1. SrMg2N2 [P-3m1]: r2SCAN density 3.80 g/cm3, atomization energy per atom 3.83 eV atom⁻¹
2. CaTe3 [P3121, no. 152]: r2SCAN density 5.18 g/cm3, atomization energy per atom 3.10 eV atom⁻¹
3. TaO4Cl [P21/m, no. 11]: r2SCAN+rVV10 density 5.41 g/cm3, E_hull (compound itself excluded from the hull) 233 meV/atom, atomization energy per atom 5.15 eV atom⁻¹
4. AlNa2KF6 [Fm-3m, no. 225]: r2SCAN+rVV10 density 2.54 g/cm3, E_hull (compound itself excluded from the hull) 222 meV/atom, atomization energy per atom 4.48 eV atom⁻¹
5. SnZr2BaO6 [R3m, no. 160]: r2SCAN density 5.96 g/cm3, E_hull (compound itself excluded from the hull) 98 meV/atom, atomization energy per atom 6.49 eV atom⁻¹
6. CdI2-type tin diselenide: r2SCAN+rVV10 density 5.82 g/cm3, E_hull (compound itself excluded from the hull) -67 meV/atom, atomization energy per atom 3.40 eV atom⁻¹; vs experimental value: density = 6.01 g/cm³ (trigonal), cohesive energy = 3.03 eV per atom (heats of formation)
7. Cu2FeP2 [C2/m, no. 12]: r2SCAN density 5.91 g/cm3, E_hull (compound itself excluded from the hull) 246 meV/atom, atomization energy per atom 3.86 eV atom⁻¹, electronic DOS g(EF) 0.38 per eV per atom
8. Cs4WO5 [C2]: r2SCAN density 5.58 g/cm3, E_hull (compound itself excluded from the hull) 12 meV/atom, atomization energy per atom 4.56 eV atom⁻¹
9. PtRb2Te2 [Immm, no. 71]: r2SCAN+rVV10 density 5.99 g/cm3, E_hull (compound itself excluded from the hull) -54 meV/atom, atomization energy per atom 3.48 eV atom⁻¹
10. PbFCl-type zirconium oxysulfide: r2SCAN density 5.59 g/cm3, E_hull (compound itself excluded from the hull) 29 meV/atom, atomization energy per atom 6.60 eV atom⁻¹; vs experimental value: ZrOS (cubic, P213): density = 4.87 g/cm³
11. PtPbSe2 [P-3m1, no. 164]: HSE06 density 8.93 g/cm3
12. KZnP [P63/mmc]: r2SCAN density 3.10 g/cm3
13. IrSrN [P4/mmm, no. 123]: r2SCAN+D3 density 8.72 g/cm3, electronic DOS g(EF) 0.247 per eV per atom
14. HoPrO2Te [I4mm, no. 107]: r2SCAN density 7.61 g/cm3, E_hull (compound itself excluded from the hull) 16 meV/atom
15. Zn4SbPI2 [P21, no. 4]: r2SCAN+rVV10 density 4.98 g/cm3, E_hull (compound itself excluded from the hull) 35 meV/atom, atomization energy per atom 2.32 eV atom⁻¹
16. TaH2 [P63mc]: PBEsol density 13.43 g/cm3, electronic DOS g(EF) 0.21 per eV per atom
17. SnZrO4 [Pmmm, no. 47]: r2SCAN+rVV10 density 6.10 g/cm3, atomization energy per atom 6.31 eV atom⁻¹
18. Ta2KCsS6 [R3m, no. 160]: r2SCAN density 4.98 g/cm3, atomization energy per atom 4.71 eV atom⁻¹
19. RbKTe2 [Pmc21]: r2SCAN+rVV10 density 4.29 g/cm3, E_hull (compound itself excluded from the hull) 2 meV/atom, atomization energy per atom 2.71 eV atom⁻¹
20. distrontium germanide (Sr2Ge) [Fm-3m, no. 225]: r2SCAN density 3.68 g/cm3, E_hull (compound itself excluded from the hull) 7 meV/atom, atomization energy per atom 3.13 eV atom⁻¹
21. Bi2YO4Cl [P4/mmm, no. 123]: r2SCAN+rVV10 density 7.66 g/cm3, E_hull (compound itself excluded from the hull) -88 meV/atom, atomization energy per atom 5.07 eV atom⁻¹
22. GaEr3S6 [Cmc21, no. 36]: r2SCAN density 5.71 g/cm3, E_hull (compound itself excluded from the hull) 1 meV/atom; vs experimental value: density = 5.83 g/cm³ (orthorhombic, X-ray density)
23. NbB12 [Fm-3m, no. 225]: r2SCAN density 3.74 g/cm3, atomization energy per atom 6.24 eV atom⁻¹, electronic DOS g(EF) 0.13 per eV per atom
24. AlSbBr5 [P-1, no. 2]: r2SCAN+D4 density 3.43 g/cm3, E_hull (compound itself excluded from the hull) 53 meV/atom